Calculated properties

The (100) surface of Cu$_{2}$GaNi$_{3}$ (Cmmm, No. 65) (slab thickness = 5.5 Å) was studied in MACE-MPA-0 (machine-learned potential), where its specific surface energy equals 1.69 J/m².
The (001) surface of AgPd$_{4}$ (Immm, No. 71) (slab thickness = 20.8 Å) was studied in DFT (r2SCAN), where its specific surface energy equals 1.82 J/m².
Within PET-OMat-S (machine-learned potential), the (110) surface of Fe2CoAl (F-43m) (4.0 Å film) is found to have a specific surface energy of 2.14 J/m².
Within EAM (force field), the (110) surface of Ni4Cu (I4/m) (11.7 Å film) is found to have a specific surface energy of 2.15 J/m².
The (11$\bar{2}$0) surface of Sn$_{2}$Ta (P6$_{2}$22, No. 180) (slab thickness = 3.6 Å) was studied in hybrid DFT (HSE06) (remark: doubtful: it includes the strain energy of another functional's geometry), where its specific surface energy equals 1.06 J/m².
Within mBEEF, the (100) surface of MoPt3 (I4/mmm) (5.8 Å film) (remark: doubtful: it includes the strain energy of another functional's geometry) is found to have a specific surface energy of 2.56 J/m².
The (010) surface of AsCdSbSn (Cc, No. 9) (slab thickness = 17.9 Å) was studied in DFT (r2SCAN), where its specific surface energy equals 0.49 J/m².
The (11$\bar{2}$0) surface of C$_{2}$InSiZr$_{4}$ (P$\bar{6}$m2, No. 187) (slab thickness = 5.0 Å) was studied in hybrid DFT (HSE06) (remark: doubtful: it includes the strain energy of another functional's geometry), where its specific surface energy equals 2.12 J/m².
The (010) surface of Al$_{2}$NP (Cm, No. 8) (slab thickness = 3.5 Å) was studied in hybrid DFT (HSE06), where its specific surface energy equals 0.72 J/m².
The (110) surface of CrN$_{5}$Ti$_{4}$ (I4/mmm, No. 139) (slab thickness = 8.4 Å) was studied in DFT (r2SCAN) (remark: not the ground state), where its specific surface energy equals 1.41 J/m².
Within SOGGA, the (10-10) surface of Sc4Rh2AuCu (R-3m) (5.3 Å film) (remark: doubtful: it includes the strain energy of another functional's geometry) is found to have a specific surface energy of 1.67 J/m².
Within DFT-PBEsol, the (11-20) surface of Ge3C (R-3m) (9.1 Å film) is found to have a specific surface energy of 0.65 J/m².